Computed values

HfTiSe3 (P2_1/m) by SevenNet-l3i5 (machine-learned potential) => volume 21.7 Å^3/atom
AlB2-type ZrB2 (P6/mmm) by TM => electronic density of states near the Fermi level (within about 0.4 eV) 0.103 states/eV per atom
ScInNb2O8 (P2_1), 2 + 2 superlattice by DFT (PBEsol) => ε_s 75.2
wurtzite-derived Mg2PN3 by r2SCAN meta-GGA => electron band mass 0.40 m_0